formula & system & functional & remark & distance from the attacked Si to the leaving Si [Å] & distance from the attacked Si to the molecule's Cl [Å] & distance from the molecule's Cl to the transferred H [Å] & distance from the leaving Si to the transferred H [Å] \\
\hline
H12Si108 model of a-Si:H with 10% H & reaction Si-Si + HCl → Si-Cl + H-Si of one molecule with one Si-Si bond, at one 2.29 Å bond picked for a low transition state, with the attacked Si bonded to 4 Si, and the leaving Si to 4 Si at angles of 62°, 111° and 138° to the bond, with the molecule beside it, before it reacts & r2SCAN+rVV10 & a learned potential made the glass & 2.33 & 3.16 & 1.35 & 2.36 \\